Computed values

Calculations on tungsten pentafluoride (C2/c, monoclinic) (+2.4% biaxial strain in the (001) plane) with optB88-vdW yield a V/N of 13.2 Å³ per atom.